First-principles data

trigonal C1 Hf2 N2 Ti1 [P$\bar{3}$m1, No. 164], neutral missing hafnium atom, 24-atom supercell, elemental reference states / TPSS (remark: doubtful: it includes the strain energy of another functional's geometry) / formation enthalpy 5.77 eV
trigonal Co2 Ni1 Si6(11$\bar{2}$0) slab [P$\bar{3}$m1, No. 164], slab thickness = 3.8 Å / DFT (PBEsol) / DOS near E$_{F}$ (about ±0.2 eV) 0.517 states/eV per atom
trigonal Al2 C4 Nb3 Ti3 [P$\bar{3}$m1, No. 164], neutral titanium-on-aluminum antisite defect, 48-atom supercell / DFT (PBE) / DOS near E$_{F}$ (about ±0.4 eV) 0.385 states/eV per atom
HfZr2N3 [P-3m1], neutral N vacancy (next to 3 Hf and 3 Zr), 24-atom cell, from the pure elements / PET-OMAD-S (machine-learned potential) / formation enthalpy 3.38 eV
monoclinic S3 Se1 W2 [P2/m, No. 10], nanosheet, 1 monolayer / PBE+D3(BJ) / cleaving energy 0.56 J/m2
Ga3Al2PAs4 [R3m] / DFT-LDA / Voigt–Reuss–Hill shear modulus 46.27 GPa / modulus of elasticity (Hill average) 115.6 GPa / elastic stiffness coefficient c$_{11}$ 147.2 GPa / elastic stiffness coefficient c$_{12}$ 46.49 GPa
Sc3In2N5 [I4/mmm], (110) surface, 6.8 Å film / vdW-DF-C09 / ionization potential 4.05 eV
Te1 Zn1(110) slab, slab thickness = 10.9 Å / DFT (PBE) / computed minimum direct band gap 1.632 eV; vs expt.: bulk Te1 Zn1 (zinc blende, F-43m): band gap 2.25 eV
orthorhombic Al1 As2 In2 N1(100) slab [Imm2, No. 44], slab thickness = 3.8 Å / DFT (PBEsol) / ionization potential 4.92 eV
AlCu [P-6m2], Li substituting for Cu, 1 in 18 / r2SCAN meta-GGA / lattice parameter a 2.749 Å / lattice parameter c 4.068 Å / average distance from the dopant site to its 12 nearest neighbors 2.680 Å / relative change in volume per atom 0.456 %
monoclinic Hf1 S2 Se2 Ti1 [Pm, No. 6], arsenic dopant on a selenium site (next to 1 Hf and 2 Ti), 1 out of 8 / DFT-LDA / DOS near E$_{F}$ (about ±0.4 eV) 0.244 states/eV per atom
Sb2 Te3, nanosheet, with -2% equibiaxial strain applied in the sheet plane / DFT (PBE) / E$_{vac}$ − E$_{CBM}$ 4.04 eV